Calculated properties

| crystal | system | functional | remark | result |
|---|---|---|---|---|
| β-Si3N4(0001) with 6.0 OH and 6.0 NH per nm² | reaction O-H* + Ru(tmm)(CO)3 → O-Ru(CO)3(tmm·H)* (Ru(tmm)(CO)3 = tricarbonyl(trimethylenemethane)ruthenium) at a full inhibitor layer of bis(dimethylamino)dimethylsilane (bound by SiMe2(NMe2)2 + H* → SiC4H12N* + C2H7N; 2.0 per nm²), less one molecule per cell,, 1.50 nm² cell, gas at 10 Pa | transition-state theory on optB88-vdW//r2SCAN+rVV10 | not checked against measurements; the slab has a lower form; with estimated vibrations | Arrhenius activation energy of the reaction from the adsorbed state (250 °C) 1.31 eV; log10 of the rate constant of the reaction from the adsorbed state in s⁻¹ (250 °C) -0.2; log10 of the reverse rate constant in s⁻¹ (250 °C) 2.6; log10 of the forward rate per site in s⁻¹, ignoring the reverse reaction (250 °C) -5.8 |
| a-Ta$_{2}$O$_{5}$ with a surface OH coverage of 4.7 per nm² | reaction [C4H9O3P]H* + MoO2Cl2 → [C4H9O3P]MoO2Cl* + HCl at a full inhibitor layer of butylphosphonic acid (bound by BuPO3H2 + OH* → PC4H10O3* + H2O; 4.7 per nm²), surface cell area 1.27 nm², p = 10 Pa | transition-state theory on HSE06-D3(BJ)//r2SCAN+rVV10 | not checked against measurements; one patch of a glass that a learned potential made; the slab has a lower form; with estimated vibrations | Arrhenius activation energy of the reaction from the adsorbed state (400 °C) 1.15 eV; log10 of the rate constant of the reaction from the adsorbed state in s⁻¹ (400 °C) 4.0; log10 of the reverse rate constant in s⁻¹ (400 °C) 12.3; log10 of the reaction probability per collision (400 °C) -9.2 |
| amorphous HfO2 with 6.7 OH per nm² | reaction OH* + BuCCH → C6H9* + H2O (BuCCH = 1-hexyne), 1.19 nm² cell, gas at 10 Pa | transition-state theory on rev-vdW-DF2//r2SCAN+rVV10 | this method missed its lab check on sticking probabilities; one patch of a glass that a learned potential made | Arrhenius activation energy of the reaction from the adsorbed state (250 °C) 0.98 eV; log10 of the rate constant of the reaction from the adsorbed state in s⁻¹ (250 °C) 2.8; log10 of the reverse rate constant in s⁻¹ (250 °C) 11.1; log10 of the reaction probability per collision (250 °C) -8.2 |
| bare W(110) surface | reaction Hf(MeCp)2Me(OMe) → C14H19HfO* + H* (by C-H scission; Hf(MeCp)2Me(OMe) = methoxo(methyl)bis(methylcyclopentadienyl)hafnium) at a full inhibitor layer of butanal (bound by butanal → C4H7O* + ½ H2; 4.0 per nm²), less one molecule per cell,, surface cell area 1.48 nm², p = 10 Pa | transition-state theory on rev-vdW-DF2//r2SCAN+rVV10 | not checked against measurements; with estimated vibrations | Arrhenius activation energy of the reaction from the adsorbed state (250 °C) 0.99 eV; log10 of the rate constant of the reaction from the adsorbed state in s⁻¹ (250 °C) 1.1; log10 of the reverse rate constant in s⁻¹ (250 °C) 7.6; log10 of the reaction probability per collision (250 °C) -9.6 |
| clean TiN(100) surface | reaction [C4H9O3P]H* + Hf(NMe2)4 → [C4H9O3P]Hf(NMe2)3* + HNMe2 (Hf(NMe2)4 = tetrakis(dimethylamido)hafnium) at a full inhibitor layer of butylphosphonic acid (bound by BuPO3H2 → PC4H10O3* + ½ H2; 5.6 per nm²), surface cell area 1.78 nm², p = 10 Pa | transition-state theory on optB88-vdW//r2SCAN+rVV10 | not checked against measurements; from a constrained structure, not a true saddle; its electronic state is in doubt; with estimated vibrations | Arrhenius activation energy of the reaction from the adsorbed state (250 °C) 6.80 eV; log10 of the rate constant of the reaction from the adsorbed state in s⁻¹ (250 °C) -57.7 |
| a-SiO$_{2}$ with a surface OH coverage of 4.1 per nm² | reaction O-H* + SiH2(NEt2)2 → O-SiH2(NEt2)* + HNEt2 (SiH2(NEt2)2 = bis(diethylamino)silane) at a full inhibitor layer of (dimethylamino)trimethylsilane (bound by SiMe3(NMe2) + H* → SiC3H9* + C2H7N; 2.8 per nm²), less one molecule per cell,, surface cell area 1.45 nm², p = 10 Pa | transition-state theory on optB88-vdW//r2SCAN+rVV10 | not checked against measurements; one patch of a glass that a learned potential made; the slab has a lower form; with estimated vibrations | Arrhenius activation energy of the reaction from the adsorbed state (250 °C) 0.54 eV; log10 of the rate constant of the reaction from the adsorbed state in s⁻¹ (250 °C) 6.0; log10 of the reverse rate constant in s⁻¹ (250 °C) 2.8; log10 of the rate constant of desorption of the gaseous product in s⁻¹ (250 °C) 12.4; log10 of the reaction probability per collision (250 °C) -4.3 |
| amorphous Al2O3 with 7.2 OH per nm² | reaction [C5H7O2]* + Mo(PhEt)2 → [C5H7O2]Mo(PhEt)* + PhEt (Mo(PhEt)2 = bis(ethylbenzene)molybdenum) at a full inhibitor layer of acetylacetone (enol) (bound by Hacac + OH* → C5H7O2* + H2O; 3.6 per nm²), less one molecule per cell,, 1.11 nm² cell, gas at 10 Pa | transition-state theory on r2SCAN+rVV10 | not checked against measurements; a lower path may exist; crowded by its periodic images; from a constrained structure, not a true saddle; one patch of a glass that a learned potential made; the slab has a lower form; with estimated vibrations | Arrhenius activation energy of the reaction from the adsorbed state (250 °C) 2.97 eV; log10 of the prefactor of the reaction from the adsorbed state in s⁻¹ (250 °C) 12.2; log10 of the rate constant of the reaction from the adsorbed state in s⁻¹ (250 °C) -16.4 |
| Si(100)-(2×1), with one H on each dimer atom | reaction Si-H* + Mo(NMe2)4 → Si-Mo(NMe2)3* + HNMe2 (Mo(NMe2)4 = tetrakis(dimethylamido)molybdenum), 1.18 nm² cell, gas at 10 Pa | transition-state theory on rev-vdW-DF2//r2SCAN+rVV10 | this method missed its lab check on sticking probabilities; a higher saddle may lie on the way; an electron probably moves on adsorption | Arrhenius activation energy of the reaction from the adsorbed state (250 °C) 0.69 eV; log10 of the rate constant of the reaction from the adsorbed state in s⁻¹ (250 °C) 6.7 |
| bare Co(0001) | reaction MoO2Cl2 → MoOCl2* + O* at a full inhibitor layer of butanethiol (bound by BuSH → C4H9S* + ½ H2; 6.1 per nm²), 1.47 nm² cell, gas at 10 Pa | transition-state theory on r2SCAN+rVV10 | not checked against measurements; from a constrained structure, not a true saddle; the inhibitors move aside, over an unknown barrier; the top may be a constrained point on the way into the layer; with estimated vibrations | Arrhenius activation energy of the reaction from the adsorbed state (400 °C) 2.43 eV; log10 of the prefactor of the reaction from the adsorbed state in s⁻¹ (400 °C) 12.8; log10 of the rate constant of the reaction from the adsorbed state in s⁻¹ (400 °C) -5.4; log10 of the reverse rate constant in s⁻¹ (400 °C) -0.8; log10 of the forward rate per site in s⁻¹, ignoring the reverse reaction (400 °C) -14.7 |
| a-TiO$_{2}$ with a surface OH coverage of 4.1 per nm² | reaction [C4H11O3P]* + Ru(tmm)(CO)3 → [C4H11O3P]Ru(tmm)(CO)2* + CO (Ru(tmm)(CO)3 = tricarbonyl(trimethylenemethane)ruthenium) at a full inhibitor layer of butylphosphonic acid (bound by BuPO3H2 + OH* → PC4H10O3* + H2O; 3.4 per nm²), surface cell area 1.46 nm², p = 10 Pa | transition-state theory on HSE06-D3(BJ)//r2SCAN+rVV10 | not checked against measurements; an unconfirmed saddle; one patch of a glass that a learned potential made; with estimated vibrations | Arrhenius activation energy of the reaction from the adsorbed state (250 °C) 1.77 eV; log10 of the rate constant of the reaction from the adsorbed state in s⁻¹ (250 °C) -4.3; log10 of the reverse rate constant in s⁻¹ (250 °C) 9.0; log10 of the reaction probability per collision (250 °C) -15.7 |
| bare Ru(0001) surface | reaction HfCl4 → HfCl3* + Cl* at a full inhibitor layer of bis(dimethylamino)dimethylsilane (bound by SiMe2(NMe2)2 → SiC6H17N2* + ½ H2; 1.9 per nm²), surface cell area 1.57 nm², p = 10 Pa | transition-state theory on r2SCAN+rVV10 | not checked against measurements; an unconfirmed saddle; the inhibitors move aside, over an unknown barrier; with estimated vibrations | Arrhenius activation energy of the reaction from the adsorbed state (250 °C) 0.18 eV; log10 of the prefactor of the reaction from the adsorbed state in s⁻¹ (250 °C) 13.1; log10 of the rate constant of the reaction from the adsorbed state in s⁻¹ (250 °C) 11.4; log10 of the reverse rate constant in s⁻¹ (250 °C) 4.5; log10 of the forward rate per site in s⁻¹, ignoring the reverse reaction (250 °C) 4.1 |
| bare Cu(111) surface | reaction Ru(tmm)(CO)3 → Ru(CO)3* + tmm* (Ru(tmm)(CO)3 = tricarbonyl(trimethylenemethane)ruthenium) at a full inhibitor layer of benzenethiol (bound by PhSH → C6H5S* + ½ H2; 5.4 per nm²), less one molecule per cell,, surface cell area 1.48 nm², p = 10 Pa | transition-state theory on optB88-vdW//r2SCAN+rVV10 | not checked against measurements; a lower path may exist; from a constrained structure, not a true saddle; includes a rearrangement of the surface; the inhibitors move aside, over an unknown barrier; the top may be a constrained point on the way into the layer; with estimated vibrations | Arrhenius activation energy of the reaction from the adsorbed state (250 °C) 4.38 eV; log10 of the rate constant of the reaction from the adsorbed state in s⁻¹ (250 °C) -29.2; log10 of the reaction probability per collision (250 °C) -42.5 |
| bare C54-TiSi2(001) | reaction MoCl5 → MoCl4* + Cl* at a full inhibitor layer of trimethoxy(propyl)silane (bound by Si(nPr)(OMe)3 → SiC5H13O2* + CH3O*; 1.3 per nm²), less one molecule per cell,, 1.57 nm² cell, gas at 10 Pa | transition-state theory on rev-vdW-DF2//r2SCAN+rVV10 | not checked against measurements; from a constrained structure, not a true saddle; the slab has a lower form; with estimated vibrations | Arrhenius activation energy of the reaction from the adsorbed state (400 °C) 0.16 eV; log10 of the rate constant of the reaction from the adsorbed state in s⁻¹ (400 °C) 12.0; log10 of the reverse rate constant in s⁻¹ (400 °C) 9.4; log10 of the forward rate per site in s⁻¹, ignoring the reverse reaction (400 °C) 4.1 |
| Cu$_{2}$O(100) slab with 5.6 bridge-bonded OH per nm² (native Cu oxide model) | reaction O-H* + AlMe2(OiPr) → O-AlMe2* + iPrOH (AlMe2(OiPr) = isopropoxodimethylaluminium), surface cell area 1.43 nm², p = 10 Pa | transition-state theory on r2SCAN+rVV10 | this method missed its lab check on sticking probabilities; includes a rearrangement of the surface | Arrhenius activation energy of the reaction from the adsorbed state (250 °C) 0.50 eV; log10 of the prefactor of the reaction from the adsorbed state in s⁻¹ (250 °C) 13.5; log10 of the rate constant of the reaction from the adsorbed state in s⁻¹ (250 °C) 8.6 |